{"formula": "Mg8Sn2Se5STe4", "sg": "Pm, monoclinic", "xc": "HSE06", "remark": "doubtful: it includes the strain energy of another functional's geometry", "E_mix (ref. Mg4SnS3Te2 and Mg4SnSe3Te2, both R3m) [meV per atom]": 1.040}